Calculations on a P substitutional on Se (P(Se)) (next to 3 Zr) in ZrPtSe₂Te₂ (P3m1, No. 156) (1 in 8) with r²SCAN+D3(BJ) yield a unit-cell parameter a of 3.871 angstrom, a lattice parameter c of 11.63 angstrom, an average distance from the impurity site to the 3 nearest atoms of 2.553 angstrom and a change in cell volume per atom of -2.108 %.

Calculations on CoPtNi2Al4 (P4mm) with DFT (LDA) (remark: doubtful: it includes the strain energy of another functional's geometry) yield a heat of formation of -0.74 eV atom⁻¹.

With r²SCAN+SOC, we obtain for Au₈Ag (I4/mmm, No. 139) (remark: doubtful: it includes the strain energy of another functional's geometry) a heat of formation of -0.02 eV atom⁻¹.

With DFT-HSE06, we obtain for the (100) surface of MgPbS2 (C2/m) (22.5 Å film) a calculated energy band gap of 1.91 eV.

Calculations on the (101) surface plane of Ca₂ScPd₃ (P4/mmm, No. 123) (9.6 Å film) with DFT-r2SCAN yield a work function φ of 3.27 eV.

Calculations on the (110) surface plane of Ca₂Ta₂O₇ (C2/m, No. 12) (5.4 Å film) with DFT-HSE06 yield a calculated energy band gap of 5.42 eV.

Calculations on a freestanding sheet of Mn₂SnS₆ (C2/m, No. 12) (2 layers) with DFT-HSE06 yield an E_vac − E_VBM of 6.51 eV.

With BLYP, we obtain for FrLi₂As (Pmmn, No. 59) a volume of 30.2 Å³/atom.

With SG4, we obtain for the (110) surface plane of MoCu₄ (I4/mmm, No. 139) (5.4 Å film) (remark: doubtful: it includes the strain energy of another functional's geometry) a surface formation energy of 2.32 J m-2.

Calculations on a neutral Pd-on-Rh antisite (next to 3 In, 1 Pd, 3 Rh and 4 Y) in Y2Rh3PdIn2 (P3m1) (32-atom cell, from the pure elements) with DFT-PBEsol yield a formation energy of -0.54 eV.

Calculations on a neutral O vacancy defect (Vac(O)) (next to 1 Co and 1 Ge) in melilite Sr₂CoGe₂O₇ (48-atom cell, from the pure elements) with DFT-PBEsol yield a formation energy of 3.21 eV.

Calculations on a sheet of Nb2RhS6 with DFT (LDA) yield a work function φ of 6.18 eV.

With DFT-PBEsol, we obtain for a neutral Si-on-Ge antisite (Si(Ge)) in CaIr₂SiGe (I4mm, No. 107) (25-atom cell) a DOS within ~0.4 eV of EF of 0.304 states/eV per atom.

With DFT-PBEsol, we obtain for a neutral Br-on-Nb antisite (Br(Nb)) in Fr₂NbSeBr₅ (I4mm, No. 107) (36-atom cell) a calculated gap between the highest occupied and lowest unoccupied levels of 0.657 eV.

Calculations on the (11-20) surface plane of GaAl₂N₂P (P3m1, No. 156) (8.3 Å film) with DFT-r2SCAN yield an average nearest-neighbour interatomic distance of 1.945 angstrom, a separation of the film's two opposite outermost atomic planes of 8.047 angstrom and a minimum interatomic distance of 1.815 angstrom.

Calculations on BaTiAsPO₈ (P3, No. 143) with EV93 yield a mean high-frequency relative permittivity of 3.671, a mean long-wavelength refractive index of 1.916 and a birefringence n∥ − n⊥ relative to the optic axis of -0.070.